Computed values

α-quartz germanium dioxide, phosphorus at the germanium position neighboring yttrium at the germanium position, charge 0, C1 symmetry, local vibrational mode: the highest of 9, mainly a stretch of O-P; r2SCAN (remark: its lab check passed, but had no case like this); ¹⁶O → ¹⁸O isotope shift of the harmonic frequency for an O atom 1.49 Å from the defect P atom: -35.9 1/cm